{"formula": "aqueous [Ca(C6H5O2)(H2O)5]⁺", "case": "pentagonal bipyramidal, singlet, ligand bound by 1 phenolic O and 1 phenolic OH, protonated at coordinated phenolic O; ligand, in any protonation state: catecholate", "xc": "ωB97M-V/SMD//B3LYP-D4 with no outer waters", "intrinsic atomic orbital charge on Ca [e]": 1.77, "intrinsic atomic orbital charge on the catecholate ligand [e]": -0.90, "mean intrinsic atomic orbital charge per water ligand [e]": 0.03, "intrinsic atomic orbital charge on the most positive H [e]": 0.430}
{"formula": "the reactant complex of the gas-phase protolysis WCl5 + CH3C(O)OH → W(CH3C(O)O)Cl4 + HCl", "case": "doublet", "xc": "ωB97X-D3(BJ)", "W-Cl distance (bond that the reaction breaks) [Å]": 2.39, "W-Cl Mayer bond order (bond that the reaction breaks)": 0.84, "H-O distance (bond that the reaction breaks) [Å]": 1.00, "H-O Mayer bond order (bond that the reaction breaks)": 0.86, "W-O distance (bond that the reaction forms) [Å]": 2.18, "W-O Mayer bond order (bond that the reaction forms)": 0.41}
{"formula": "Q³ α-cristobalite SiO2(101) surface (4.9 SiOH nm⁻²)", "case": "band of the rock of CH3 bonded to Si (the highest in wavenumber of 3 such; 3 modes per cell) at the reacting site before the step O-SiMe3* + Sn(NMe2)4 → O-Sn(NMe2)3* + SiMe3(NMe2) (earlier: SiMe3(NMe2) binds at O-H and loses NMe2 as HNMe2), 1.6 nm² cell", "xc": "GGA-PBEsol", "remark": "not checked against measurements", "infrared intensity (per cell, field normal to the surface) [km/mol]": 37}
{"formula": "rhenium", "sg": "P63/mmc", "case": "freestanding [0001]-oriented nanowire, 1.25 nm in diameter,, 37 atoms per repeat", "xc": "RPBE on rescaled r²SCAN geometries", "remark": "this method missed its lab check on elements' work functions", "work function [eV]": 4.41}
{"formula": "cubic Y2O3", "sg": "Ia-3", "case": "Cl on O's site, charge -1, spin 1, about C1 symmetry, nucleus: Y with 6 O at 2.23 to 2.36 Å, 5.45 Å from the atom with the most spin", "xc": "HSE", "net spin on the atom (in its Voronoi cell) [electrons]": 0.119, "net s spin on the atom (in its PAW sphere) [electrons]": 0.005, "net p spin on the atom (in its PAW sphere) [electrons]": 0.019, "net d spin on the atom (in its PAW sphere) [electrons]": 0.055, "net f spin on the atom (in its PAW sphere) [electrons]": 0.004}
{"formula": "Co cluster of 6 atoms on β-Si3N4(10-10) carrying 4.5 NH2/nm² and 4.5 NH/nm²", "case": "lowest form found, unreacted with the surface", "xc": "GGA-PBEsol", "remark": "the same calculation in r2SCAN+rVV10 missed its lab check; an atom lies within the surface", "energy per atom relative to the bulk metal [eV]": 2.08, "binding energy per atom against free atoms (positive if bound) [eV]": 3.74, "energy to split into adsorbed clusters of 4 and 2 atoms [eV]": 3.85, "energy to split into adsorbed clusters of 3 and 3 atoms [eV]": 3.21}
{"formula": "indium zinc oxide (amorphous, 1 In per 2 Zn)", "case": "O atom (neighbours Zn at 1.93 Å (which has 4 O), Zn at 1.96 Å (4 O), In at 2.16 Å (6 O), Zn at 2.28 Å (5 O); 3.98 Å from the defect) at an O vacancy (charge 0; the missing O was bonded to 1 In and 3 Zn; nearest metals Zn at 1.5 Å, Zn at 1.7 Å, Zn at 1.8 Å, In at 2.8 Å and In at 2.9 Å), 1 eV broadening, energy scale calibrated to ZnO's measured peak", "xc": "r²SCAN with half a core hole", "remark": "such values missed their lab check; a learned potential made the glass", "onset of the O K-edge absorption (where the cross-section reaches 0.25 Mb) [eV]": 531.62, "centroid of the O K-edge absorption (over 528 to 548 eV) [eV]": 538.56, "peak energy of the O K-edge absorption (1st of 2 peaks) [eV]": 534.9, "peak energy of the O K-edge absorption (2nd of 2 peaks) [eV]": 537.1}
{"formula": "intact Ge–Si bond near the interface between SiO2 and Ge(001)", "case": "0.2 Å into the amorphous SiO2 from interface 2, at a site bonded to 2 Ge + 1 O + 1 Si, Fermi level at the VBM of Ge", "xc": "HISS", "remark": "one site in one model; includes a wider rearrangement of the stack; the defect moves or rebonds away from this site; not checked against measurements", "formation energy from the neutral site as built (charge +1) [eV]": 0.11}
{"formula": "entrance complex for the MoF4 + SiCl3F abstraction channel of the gas-phase MoF5 + SiCl3 reaction", "case": "triplet", "xc": "ωB97X-D3(BJ)", "Mo-F distance (bond that the reaction breaks) [Å]": 1.90, "Mo-F Mayer bond order (bond that the reaction breaks)": 0.77, "Si-F distance (bond that the reaction forms) [Å]": 2.73, "Si-F Mayer bond order (bond that the reaction forms)": 0.06}
{"formula": "protolytic elimination of HCl from NiCl2 + CH3CH2OH to form Ni(CH3CH2O)Cl in the gas phase", "xc": "ωB97X-D3(BJ)", "Ni-Cl distance (reacting bond in the first reactant) [Å]": 2.07, "Ni-Cl Mayer bond order (reacting bond in the first reactant)": 1.15, "Hirshfeld charge on the Ni in the first reactant [e]": 0.41, "H-O distance (reacting bond in the second reactant) [Å]": 0.96, "H-O Mayer bond order (reacting bond in the second reactant)": 0.98}
{"formula": "Pd on W's site in amorphous W4N", "case": "mean over sites", "xc": "RPBE on r²SCAN geometries", "remark": "not checked against measurements; a learned potential made the glass; only 2 sites gave a value; sites were chosen for an easy hop of the host's atom", "binding energy to a neighbouring W vacancy (positive if they attract) [eV]": 0.17, "activation energy of the vacancy hop relative to W's own (barrier difference less binding) [eV]": -0.48}
{"formula": "Pt on Si's site near the interface of SiO2 on Si(001) (model 3)", "case": "3.4 Å into the Si from interface 1", "xc": "HSE", "remark": "one site in one model; one charge is only metastable", "transition level above valence band of Si (+1/0) [eV]": -0.20, "transition level above valence band of Si (-1/-2) [eV]": 1.34}
{"formula": "alpha-quartz germania", "sg": "P3121", "case": "Y_Ge-P_Ge, charge 0", "xc": "r²SCAN", "Bader charge of O (one atom 4.7 Å from the defect's centre) [e]": -1.26, "Bader charge of Ge (one atom 4.7 Å from the defect's centre) [e]": 2.54, "Bader charge of O (one atom 5.0 Å from the defect's centre) [e]": -1.26}
{"formula": "diffusion of tin along the Σ3 (111)[1-10] symmetrical tilt grain boundary in body-centered cubic molybdenum", "xc": "r²SCAN", "remark": "this method missed its lab check", "activation energy including any defect formation (along [1-10]) [eV]": 2.08, "activation energy including any defect formation (along [11-2]) [eV]": 2.08, "activation energy in the easiest direction minus the bulk's [eV]": -2.08, "activation energy in the easiest direction minus the bulk's, plus the segregation energy [eV]": -3.19}
{"formula": "Sn(C2H8NO)2(OH)2²⁺ (aq)", "case": "distorted seesaw, singlet, ligand bound by 2 alcohol OH, protonated at amine N ×2 and coordinated alcohol O ×2; ligand, in any protonation state: ethanolamine", "xc": "B3LYP-D4/C-PCM with no outer waters", "shortest bond length from Sn to the ligand's alcohol OH [Å]": 2.576, "longest bond length from Sn to the ligand's alcohol OH [Å]": 2.591, "bond length from Sn to hydroxide [Å]": 2.109}
{"formula": "(0001)-cut slab of B4 (wurtzite, P63mc) AlN with 6 cationic layers and vacuum on both sides", "case": "2×2 cell, with 4 × (F⁻ added on the positive face and H⁺ added on the negative face) per 33 Å² cell", "xc": "PBEsol on r²SCAN+rVV10 geometries", "remark": "not checked against measurements; unsure, as the film's gap is nearly or fully closed in r2SCAN+rVV10; includes the effect of the field from its faces' net charge; the bare film is only metastable", "energy change from the bare film (per pair of charges put on the faces, taking up HF, negative if favorable) [eV]": -3.674}
{"formula": "hawleyite (cadmium sulphide)", "case": "Ag_i defect, with the pure elements as reservoirs", "xc": "r²SCAN with HSE06 band edges", "remark": "a lower state may be missing; not checked against measurements", "formation energy with Fermi level in mid gap [eV]": 0.70, "most stable charge with Fermi level in mid gap [e]": 1}
{"formula": "SiH2Cl adsorbed on the Ni/Si-terminated (111) surface of NiSi precovered with 0.6 iPr-dad per nm²", "case": "1.54 nm² cell, iPr-dad: 1,4-diisopropyl-1,4-diazabutadiene", "xc": "r²SCAN+rVV10//rev-vdW-DF2", "remark": "the same calculation in rev-vdW-DF2 missed its lab check on clean surfaces", "formation energy (against SiH4(g), HCl(g) and H2(g)) [eV]": -1.96}
{"formula": "TaC", "sg": "Fm-3m", "case": "Pd migration by the vacancy mechanism, on C's site, paired with a vacancy of C", "xc": "RPBE on r²SCAN geometries", "remark": "the same calculation in r2SCAN missed its lab check", "activation energy of diffusion at a fixed vacancy concentration [eV]": 2.93}
{"formula": "Cl/Ge(100) at a coverage of 6.3 nm⁻² (substrate initially bare with p(2×2) buckled dimers)", "case": "recoil ejection of GeCl from the surface, kick along the outward normal to the group GeCl as a whole, which has 3 Ge-Ge bonds to the surface and whose Ge lies 2.03 Å below the highest atom, 1.28 nm² cell at 0 K", "xc": "HSE06 on r²SCAN geometries", "remark": "the same calculation in r2SCAN missed its lab check on differences between elements' cohesive energies", "frozen-atom removal energy (to take neutral GeCl far away with every atom frozen) [eV]": 4.87}
{"formula": "sublimation 1/2 Fe2(C4H14NSi2)4(s) → FeC8H28N2Si4(g) (C4H14NSi2 has SMILES C[SiH](C)[N-][SiH](C)C)", "case": "molecular crystal, space group P-1, 1 formula unit per primitive cell", "xc": "rev-vdW-DF2", "remark": "this method missed its lab check on differences between like compounds; the crystal's bond lengths may be wrong, to judge by measurements; this functional's sublimation energies depend on the pseudopotentials", "sublimation enthalpy at 298 K [kJ/mol]": 182.3}
{"formula": "gas-phase dissociative ionization e⁻ + CuCp(NH3) → Cu(NH3)⁺ + Cp + 2 e⁻", "xc": "CCSD(T)//ωB97X-D3(BJ)", "remark": "not checked against measurements", "thermochemical threshold energy at 0 K [eV]": 9.36}
{"formula": "the reaction CH3OH* → CH2OH* + H* on Ru(0001) precovered with 5.9 CO per nm²", "case": "1.02 nm² cell", "xc": "harmonic transition-state theory on optB88-vdW//rev-vdW-DF2", "remark": "the same calculation in rev-vdW-DF2 missed its lab check on clean surfaces' barriers; any barrier to entering the layer is left out", "log10 of the reaction probability per collision from the gas (300 °C, if the layer doesn't block it)": -2.6}
{"formula": "amorphous In-Ga-Zn oxide (In:Ga:Zn = 2:3:1)", "case": "O atom (bonded to 2 Ga and 1 Zn; 3.78 Å from the defect) at an O vacancy with one H 2.6 Å away (charge -1; as H on metal; the missing O was bonded to 3 In; the metals nearest to the vacant site are In at 1.5 Å, In at 2.0 Å, In at 2.3 Å, Ga at 3.1 Å and Zn at 3.2 Å)", "xc": "r²SCAN", "remark": "such values missed their lab check; a learned potential made the glass; metals trap two of the electrons, and in HSE06 such forms are almost never as stable as charge +1", "quadrupole coupling C_Q of ¹⁷O [MHz]": 4.47, "field-gradient asymmetry η": 0.76}
{"formula": "tantalum mononitride", "sg": "P-62m", "case": "Ru_i defect", "xc": "optB86b-vdW on r²SCAN geometries", "remark": "not checked against measurements; may not be converged with the cell's size", "solution energy (against bulk Ru) [eV]": 7.65}
{"formula": "Si-site Cu substitution at the coincidence interface joining tetragonal MoSi2(110) to Ti(0001)", "case": "substituting on the most compressed Si site, one solute atom per 0.71 nm², matched at 4:9 surface cells, rotated by 0.1°, Ti strained by 2.8% and 2.5%", "xc": "r²SCAN", "remark": "not checked against measurements; an idealized interface, with no sites tried inside the Ti; a lower structure may exist; a lower, rearranged form isn't counted", "segregation energy from a substitutional site in bulk MoSi2 (negative if bound) [eV]": 0.18}
{"formula": "gaseous PbMe", "case": "name: methyllead", "xc": "binary-encounter-Bethe (BEB) theory on G0W0 levels//ωB97X-D3(BJ)", "remark": "this method missed its lab check; too low, as an outer core shell is left out", "peak total electron-impact ionization cross section [Å²]": 8.84}
{"formula": "amorphous In-Ga-Zn oxide (In:Ga:Zn = 1:1:4)", "case": "O atom (bonded to 2 In and 2 Zn; 3.10 Å from the defect) at an O vacancy (charge 0; the missing O was bonded to 1 Ga and 2 Zn; nearest metals Ga at 1.5 Å, Zn at 1.7 Å, Zn at 2.2 Å, Zn at 3.1 Å and Zn at 3.2 Å)", "xc": "r²SCAN", "remark": "not checked against measurements; a learned potential made the glass; with the core hole its sign may differ", "initial-state O 1s binding-energy shift (relative to its element's mean in the defect-free film) [eV]": 0.29, "initial-state O 1s binding-energy shift (relative to the same atom without the defect) [eV]": 0.24}
{"formula": "anatase TiO2", "sg": "I41/amd", "case": "Mg on Ti's site next to interstitial H, charge 0, spin 1/2, about Cs symmetry, nucleus: Mg with 6 O at 2.04 to 2.18 Å, part of the defect, 2.18 Å from the atom with the most spin", "xc": "r²SCAN on HSE06 geometries", "remark": "this charge is never the stable one; the isotropic part lacks core polarization", "isotropic ²⁵Mg hyperfine coupling a [MHz]": 1.46, "axial ²⁵Mg hyperfine coupling b (A∥ = a + 2b) [MHz]": -0.22}
{"formula": "lone cobalt adatom on a pseudomorphic Rh monolayer film on Ir(111)", "xc": "transition-state theory on RPBE with r²SCAN+rVV10's prefactor", "remark": "not checked against measurements; the added element's arrangement is assumed", "rate per path of hopping in the easiest direction (25 °C) [s⁻¹]": 1.6e+09, "rate per path of hopping in the easiest direction (100 °C) [s⁻¹]": 6.7e+09, "rate per path of hopping in the easiest direction (250 °C) [s⁻¹]": 3.4e+10, "rate per path of hopping in the easiest direction (400 °C) [s⁻¹]": 8.3e+10}
{"formula": "a free-standing (101) film of 6 cation layers cut from anatase (I41/amd) TiO2", "case": "2×1 cell, bare, doped with 2 Dy for Ti and 1 O vacancy per 39 Å² cell, dopants in the middle layers", "xc": "PBEsol on r²SCAN+rVV10 geometries", "remark": "not checked against measurements", "solution energy (taking up bixbyite Dy2O3 and giving off rutile TiO2) [eV per Dy]": 1.001, "magnitude of the change on doping in the vacuum-level step [eV]": 0.17}
{"formula": "Al(111) (clean surface)", "case": "F atom (bonded to Al of the surface; one of 2 alike) of reacted XeF2 (split into Xe (with no bond to the surface) and 2 × F (on Al)), coverage 0.91 per nm²", "xc": "PBEsol ΔSCF on r²SCAN+rVV10 geometries", "remark": "not checked against measurements; other products may be lower", "core-level F 1s binding-energy shift (relative to F bonded to Xe in gaseous XeF2, after adding the adsorbate-free surface's work function) [eV]": -3.45}